crystal & case & method & remark & activation energy for motion of an equal area of pristine domain wall [eV] \\
\hline
co-substituted Y_Al–O_N pair at the 180° (10$\bar{1}$0) DW in wurtzite-phase AlN & inversion boundary IDB* with zigzag structure, defect charge state +1, located at (0.333, 0.667, 0) and (0.333, 0.667, -0.5) of the paraelectric parent cell, periodic wall area 93 Å² per defect, wall moved without bending & r2SCAN+rVV10 & not checked against measurements & 3.109 \\
Al in place of Hf paired with a vacancy of O at the 180° domain wall on (100) in polar orthorhombic (Pca21) HfO2 & with the tetragonal pattern reversed and the polar layers in register, charge +1, defect at (0, 0, 0) and (-0.25, -0.25, -0.25) of the non-polar parent's cell, 3-fold O site, one defect per 51 Å² of wall, wall moving with oxygen crossing the cation plane & r2SCAN on r2SCAN+rVV10 geometries & not checked against measurements & 0.090 \\
F in place of O at the 180° domain wall on (100) in polar orthorhombic (Pca21) HfO2 & with the tetragonal pattern reversed and the polar layers in register, charge +1, defect at (0.25, 0.75, 0.25) of the non-polar parent's cell, 3-fold O site, one defect per 51 Å² of wall, wall moving with oxygen crossing the cation plane & r2SCAN on r2SCAN+rVV10 geometries & not checked against measurements & 0.090 \\
proton sitting on O at the 180° domain wall parallel to (010) in the polar orthorhombic Pca2₁ phase of HfO$_2$ & Pbca-like wall, tetragonal mode reversed, polar layers in registry, charge state +1, defect at (0.25, 0.25, 0.25) in the nonpolar parent cell, 4-fold coordinated O site, one defect per 53 Å² of wall, wall motion with O passing through the cation plane & r2SCAN on r2SCAN+rVV10 geometries & not checked against measurements & 0.856 \\
vacancy of O at the head-to-tail 90° domain wall on (011) in polar orthorhombic (Pca21) HfO2 & a twin that exchanges b and c, by the operation (a,c,b), charge 0, defect at (0.25, 0.75, 0.75) of the non-polar parent's cell, 3-fold O site, one defect per 74 Å² of wall, wall moving with oxygen staying in its cation tetrahedron & r2SCAN on r2SCAN+rVV10 geometries & not checked against measurements & 0.064 \\
gadolinium replacing hafnium paired with a vacancy of oxygen at the 180-degree domain wall on (010) in polar orthorhombic (Pca21) HfO$_2$ & tetragonal mode preserved across the wall, polar layers in registry, charge state +1, defect pair at (0, 0, 0) and (0.25, -0.25, 0.25) in the nonpolar parent cell, 3-fold coordinated O site, one pair per 53 Å² of wall, wall motion with O remaining inside its cation tetrahedron & r2SCAN on r2SCAN+rVV10 geometries & not checked against measurements & 0.282 \\
vacancy of Li at the 180° domain wall on (11-20) in R3c LiTaO3 & Y-type wall, q = -1, defect at (0.25, 0.25, 0.25) in the rhombohedral cell of the paraelectric parent, 81 Å² of wall per defect & r2SCAN+rVV10 & not checked against measurements & 0.130 \\
W-for-Zr substitution at the (010)-plane 180° ferroelectric domain wall in o-phase (Pca2_1) ZrO$_2$ & defect at (0, 0, 0) of the nonpolar prototype cell, charge state +2, one per 54 Å² of a Pbca-type wall that reverses the tetragonal pattern, keeps polar-layer registry and moves with O crossing the cation plane & LDA on r2SCAN+rVV10 geometries & not checked against measurements & 0.690 \\
N-for-O substitution at the (100)-plane 180° ferroelectric domain wall in o-phase (Pca2_1) ZrO$_2$ & with the tetragonal pattern reversed and the polar layers in register, charge -1, defect at (0.25, 0.25, 0.25) of the non-polar parent's cell, 4-fold O site, one defect per 51 Å² of wall, wall moving with oxygen crossing the cation plane & LDA on r2SCAN+rVV10 geometries & not checked against measurements & 0.103 \\
aluminum replacing hafnium paired with a vacancy of oxygen at the 180-degree domain wall on (100) in polar orthorhombic (Pca21) Hf$_{0.5}$Zr$_{0.5}$O$_2$ & one defect pair of net charge +1 per 51 Å² of wall, located at (0, 0, 0) and (0.25, -0.25, 0.25) of the non-polar parent cell, 3-coordinate oxygen site, cation species alternating plane by plane along c, tetragonal pattern conserved, polar layers in registry, oxygen remaining in its tetrahedral cation cage during wall motion & r2SCAN+rVV10 & not checked against measurements; depends on the cell's width & 0.281 \\
Y-for-Hf substitution at the (010)-plane 180° ferroelectric domain wall in o-phase (Pca2_1) HfO$_2$ & with the tetragonal pattern reversed and the polar layers in register, which is locally Pbca, at +1% biaxial strain across the polar axis, charge -1, defect at (0, 0, 0) of the non-polar parent's cell, one defect per 53 Å² of wall, wall moving with oxygen crossing the cation plane & PBEsol on r2SCAN+rVV10 geometries & not checked against measurements & 0.836 \\
yttrium replacing hafnium paired with a vacancy of oxygen at the 180-degree domain wall on (010) in polar orthorhombic (Pca21) Hf$_{0.5}$Zr$_{0.5}$O$_2$ & wall: locally Pbca with tetragonal pattern reversed and polar layers in register, cation order: alternating planes along c, charge: +1, defect positions: (0, 0, 0) and (-0.25, -0.25, -0.25) in nonpolar parent cell, site: O (CN 3), wall area per complex: 53 Å², wall motion: O crosses cation plane & LDA on r2SCAN+rVV10 geometries & not checked against measurements & 0.766 \\
a proton bound to N at the 180° domain wall on (21-30) in wurtzite GaN & an IDB* with a kink every 2½ cells, whose step moves those kinks, charge +1, one defect per 87 Å² of wall & LDA on r2SCAN+rVV10 geometries & not checked against measurements & 1.146 \\
La in place of Hf paired with a vacancy of O at the 180° domain wall on (110) in polar orthorhombic (Pca21) Hf0.5Zr0.5O2 & with the tetragonal pattern reversed and the polar layers in register, cations ordered in planes that alternate along c, charge +1, defect at (0, 0, 0) and (0.25, -0.25, 0.25) of the non-polar parent's cell, 3-fold O site, one defect per 74 Å² of wall, wall moving with oxygen crossing the cation plane & LDA on r2SCAN+rVV10 geometries & not checked against measurements; depends on the cell's width & 0.257 \\
O substituting for N at the 180° domain wall on (10$\bar{1}$0) in wurtzite AlN & zigzag inversion domain boundary (IDB*), charge state q = +1, one defect per 93 Å² of wall, planar wall motion & PBEsol on r2SCAN+rVV10 geometries & not checked against measurements & 2.868 \\
V_O at the 180° (110) DW in polar o-phase Hf$_{0.5}$Zr$_{0.5}$O$_2$ (Pca2_1) & with the tetragonal pattern reversed and the polar layers in register, cations ordered in planes that alternate along c, charge +2, defect at (0.25, 0.25, 0.25) of the non-polar parent's cell, 4-fold O site, one defect per 74 Å² of wall, wall moving with oxygen crossing the cation plane & r2SCAN on r2SCAN+rVV10 geometries & not checked against measurements; depends on the cell's width & 0.262 \\
Gd-for-Hf substitution at the (010)-plane 180° ferroelectric domain wall in o-phase (Pca2_1) Hf$_{0.5}$Zr$_{0.5}$O$_2$ & same tetragonal pattern in both domains, no polar-layer offset, cation species alternating by plane along [001], defect charge -1, site (0, 0, 0) of the nonpolar parent cell, wall area per defect 53 Å², wall moving by the shift-inside path (O stays within its cation tetrahedron) & r2SCAN+rVV10 & not checked against measurements & 0.141 \\
N-for-O substitution at the (010)-plane 180° ferroelectric domain wall in o-phase (Pca2_1) HfO$_2$ & with the tetragonal pattern reversed and the polar layers in register, which is locally Pbca, charge -1, defect at (0.25, 0.25, 0.25) of the non-polar parent's cell, 4-fold O site, one defect per 53 Å² of wall, wall moving with oxygen staying in its cation tetrahedron & PBEsol on r2SCAN+rVV10 geometries & not checked against measurements & 1.937 \\
magnesium–oxygen vacancy pair (Mg on the Ti site) located at the 180° (100) domain boundary in tetragonal BaTiO$_3$ & biaxially clamped to SrTiO$_3$ along a and b, one defect of charge 0 per 65 Å² of wall, on sites (0.5, 0.5, 0.5) and (0.5, 0.5, 0) of the nonpolar prototype cell, wall translated as a flat plane & r2SCAN on r2SCAN+rVV10 geometries & not checked against measurements & 0.312 \\
Hf substituting for Al at the 180° domain wall on (10$\bar{1}$0) in wurtzite AlN & zigzag polarity inversion boundary (IDB*), +4% biaxial strain normal to [0001], defect charge +1 e, one defect for every 94 Å² of boundary, boundary forced to advance as a plane & PBEsol on r2SCAN+rVV10 geometries & not checked against measurements & 1.765 \\
Sn_Ti substitutional defect at the 180° DW on (100) in tetragonal BaTiO$_3$ & epitaxially strained to SrTiO$_3$ (a and b fixed), charge state q = 0, defect at fractional coordinates (0.5, 0.5, 0.5) of the non-polar parent cell, one defect per 65 Å² of wall, planar wall motion & r2SCAN on r2SCAN+rVV10 geometries & not checked against measurements & 0.312 \\
180° domain wall on (11$\bar{2}$0) in wurtzite-type AlN containing a N vacancy & armchair polarity-inversion boundary, defect charge +3, one per 107 Å² of interface, migration without kinks or bulging & r2SCAN+rVV10 & not checked against measurements & 2.042 \\
Si-for-Hf substitution at the (100)-plane 180° ferroelectric domain wall in o-phase (Pca2_1) Hf$_{0.5}$Zr$_{0.5}$O$_2$ & same tetragonal pattern in both domains, no polar-layer offset, cation species alternating by plane along [001], defect charge 0, site (0, 0, 0) of the nonpolar parent cell, wall area per defect 51 Å², wall moving by the shift-inside path (O stays within its cation tetrahedron) & HSE06 on r2SCAN+rVV10 geometries & not checked against measurements; depends on the cell's width & 0.297 \\
Sc_Al–V_N pair at the 180° domain wall lying in the (10$\bar{1}$0) plane of wurtzite AlN & inversion boundary IDB* with zigzag structure, defect charge state +1, located at (0.333, 0.667, 0) and (0.667, 0.333, 0) of the paraelectric parent cell, periodic wall area 93 Å² per defect, wall moved without bending & r2SCAN+rVV10 & not checked against measurements & 3.109 \\
co-substituted Sc_Al–O_N pair at the 180° (10$\bar{1}$0) DW in wurtzite-phase AlN & inversion boundary IDB* with zigzag structure, defect charge state +1, located at (0.333, 0.667, 0) and (0.667, 0.333, 0) of the paraelectric parent cell, periodic wall area 93 Å² per defect, wall moved without bending & r2SCAN+rVV10 & not checked against measurements & 3.109 \\
Ba substituting for Al at the 180° domain wall on (10$\bar{1}$0) in wurtzite AlN & zigzag inversion domain boundary (IDB*), charge state q = -1, one defect per 93 Å² of wall, planar wall motion & HSE06 on r2SCAN+rVV10 geometries & not checked against measurements & 3.071 \\
Ga substituting for Zn at the 180° domain wall on (21$\bar{3}$0) in wurtzite ZnO & stepped IDB* (a kink each 2½ cells), propagating through movement of those kinks, net defect charge +1, one defect in each 89 Å² of wall & r2SCAN+rVV10 & not checked against measurements & 0.491 \\
180° domain wall on (10$\bar{1}$0) in wurtzite-type ZnO containing an O vacancy & zigzag inversion domain boundary (IDB*), charge state q = +2, one defect per 201 Å² of wall, planar wall motion & PBEsol on r2SCAN+rVV10 geometries & not checked against measurements & 2.845 \\
V_O at a (100) 180° domain wall in tetragonal PbTiO$_3$ & epitaxially strained to SrTiO$_3$ (a and b fixed), charge state q = +2, defect at fractional coordinates (0.5, 0.5, 0) of the non-polar parent cell, one defect per 145 Å² of wall, planar wall motion & PBEsol on r2SCAN+rVV10 geometries & not checked against measurements & 0.756 \\
Ta substituting for Al at the 180° domain wall on (10$\bar{1}$0) in wurtzite AlN & zigzag inversion domain boundary (IDB*), charge state q = +2, one defect per 185 Å² of wall, planar wall motion & r2SCAN+rVV10 & not checked against measurements & 6.034 \\
yttrium replacing zirconium paired with a vacancy of oxygen at the 180-degree domain wall on (010) in polar orthorhombic (Pca21) ZrO$_2$ & tetragonal mode preserved across the wall, polar layers in registry, charge state +1, defect pair at (0, 0, 0) and (-0.25, -0.25, 0.25) in the nonpolar parent cell, 3-fold coordinated O site, one pair per 54 Å² of wall, wall motion with O remaining inside its cation tetrahedron & r2SCAN on r2SCAN+rVV10 geometries & not checked against measurements & 0.056 \\
lanthanum replacing zirconium paired with a vacancy of oxygen at the 180-degree domain wall on (010) in polar orthorhombic (Pca21) ZrO$_2$ & wall: locally Pbca with tetragonal pattern reversed and polar layers in register, charge: +1, defect positions: (0, 0, 0) and (-0.25, -0.25, -0.25) in nonpolar parent cell, site: O (CN 3), wall area per complex: 54 Å², wall motion: O crosses cation plane & PBEsol on r2SCAN+rVV10 geometries & not checked against measurements & 0.650 \\